DFT results

| Crystal | Space group | Method | Remark | Relative energy vs. the Pmm2 ordering with 46% heteroatomic pairs [meV atom⁻¹] |
|---|---|---|---|---|
| YScAl2N4 | C2 | DFT-r2SCAN | doubtful: it includes the strain energy of another functional's geometry | 15.69 |